At the ωB97M-V//r²SCAN+rVV10 level, the reaction Ru(CO)3(tmm·H)* + H2 → Ru(CO)2(tmm·H)(H2)* + CO on β-Si3N4(0001) with 6.0 OH and 6.0 NH per nm², carrying the product of O-H* + Ru(tmm)(CO)3 → O-Ru(CO)3(tmm·H)* (1.50 nm² cell) (remark: not checked against measurements; a lower path may exist; the ligand could probably leave far faster unaided; the slab has a lower form) shows an activation barrier from the adsorbed state of 0.95 eV and a transition-state level, with the zero of energy at the separated reactants of 0.86 eV.